Computed values

| crystal | symmetry | case | theory | remark | surface energy [J/m2] |
|---|---|---|---|---|---|
| monoclinic V8AlGe2(001) surface | C2/m, #12 | 11.2 Å slab | r²SCAN | doubtful | 2.21 |
| cubic TaMnRuGa(110) surface | F-43m, #216 | 4.3 Å slab | HSE06 | doubtful: it includes the strain energy of another functional's geometry | 1.46 |
| monoclinic ordered Sn0.5Ge0.5O2(001) surface | C2/m, #12 | 7.4 Å slab | LDA | doubtful: it includes the strain energy of another functional's geometry | 0.74 |
| ZrPt8 | I4/mmm | (110) surface, 11.9 Å film | vdW-DF3-opt1 | doubtful: it includes the strain energy of another functional's geometry | 2.13 |
| tetragonal Zr5Ru(110) surface | P4/mmm, #123 | 4.6 Å slab | PET-OMAD-S (machine-learned potential) | - | 1.35 |
| tetragonal TaNb2O6(001) surface | P42/mnm, #136 | 8.7 Å slab | PET-OMat-S (machine-learned potential) | - | 1.03 |
| trigonal Ti3TaSn2(10-10) surface | P-3m1, #164 | 12.1 Å slab | HSE06 | doubtful: it includes the strain energy of another functional's geometry | 1.84 |
| YTe2 | P4/nmm | (100) surface, 19.7 Å film | r²SCAN | - | 0.37 |
| hexagonal ZrRhAs(10-10) surface | P-62m, #189 | 22.9 Å slab | PET-OMat-S (machine-learned potential) | - | 1.71 |
| tetragonal LaScTiIr2(100) surface | I-4m2, #119 | 4.3 Å slab | r2SCAN+D3(BJ)-ATM | - | 1.52 |
| tetragonal MoCuAl4(101) surface | P4/mmm, #123 | 6.7 Å slab | PBEsol | doubtful: the cells may differ in a second way, such as a distortion that only some of them made, so their differences needn't come from the stated change | 1.08 |
| hexagonal Mg3ZnAl3Ge2(10-10) surface | P-62m, #189 | 11.7 Å slab | PBEsol | - | 0.85 |